Simulation summary

Crystal	Space group	System	Theory	Remark	Result
CaHgSn	P6_3mc, No. 186	(10-10) surface plane, t_film = 12.5 Å	LDA	-	density of states within about 0.2 eV of the Fermi energy 0.409 states/eV per atom
Ca3Ga4Al2	C2/m	(010) surface, 6.6 Å film	LDA	-	density of states within about 0.2 eV of the Fermi energy 0.548 states/eV per atom
BaNiAuP	P4/nmm, No. 129	(100) surface plane, t_film = 7.7 Å	optB86b-vdW	-	density of states within about 0.2 eV of the Fermi energy 0.748 states/eV per atom
BiTeSe4	P-1, No. 2	sheet, thickness of 2 layers	r2SCAN-L	doubtful: the cells may differ in a second way, such as a distortion that only some of them made, so their differences needn't come from the stated change	density of states within about 0.2 eV of the Fermi energy 0.522 states/eV per atom
Ti2NbSn	Ama2, No. 40	-	PBEsol	-	density of states within about 0.2 eV of the Fermi energy 1.573 states/eV per atom; G_VRH 34.38 GPa; Young's modulus (Voigt–Reuss–Hill average) 95.30 GPa; isotropic Poisson ratio (VRH) 0.386; aggregate compressional wave velocity VP 5.061 km/s; isotropic aggregate VS 2.179 km/s
La5NiTe2	Pbam, No. 55	(010) surface plane, t_film = 18.8 Å	HSEsol	-	density of states within about 0.2 eV of the Fermi energy 0.849 states/eV per atom
Ca3Mg4	I4/mmm, No. 139	(101) surface plane, t_film = 11.1 Å	WC	doubtful	density of states within about 0.2 eV of the Fermi energy 0.744 states/eV per atom
FePt2	P-62m, No. 189	(10-10) surface plane, t_film = 6.4 Å	r2SCAN	-	density of states within about 0.2 eV of the Fermi energy 0.727 states/eV per atom; spin polarization near the Fermi level -55.52 %; largest atomic spin magnetic moment 3.479 μ_B
LiReO3	R3c	-	HSE06	-	density of states within about 0.2 eV of the Fermi energy 0.374 states/eV per atom
Fe4PdNi5	Pmmm, No. 47	(110) surface plane, t_film = 6.1 Å	PBEsol	-	density of states within about 0.2 eV of the Fermi energy 0.938 states/eV per atom; spin polarization near the Fermi level -71.18 %; largest atomic spin magnetic moment 2.898 μ_B
VCr5	Cmmm, No. 65	(100) surface plane, t_film = 12.0 Å	TM	-	density of states within about 0.2 eV of the Fermi energy 0.783 states/eV per atom
MgNbCo2	-	(110) film, with a thickness of about 11 Å	LDA	-	density of states within about 0.2 eV of the Fermi energy 0.779 states/eV per atom; largest atomic spin magnetic moment 0.000 μ_B